trigonal Ni3Ag6Sn2Bi in #156 by HSE03 -> computed band gap Eg 0.00 eV
trigonal ordered Hf0.5Ti1.5SiC3 in #156 by PBEsol -> computed band gap Eg 0.69 eV
orthorhombic MgTiCdGa in #47, -0.5% biaxial strain in the (010) plane by HSE06 -> computed band gap Eg 0.00 eV
rhombohedral ordered Ga2Sb1.5As3.5 in #146 by HSE06 -> computed band gap Eg 0.46 eV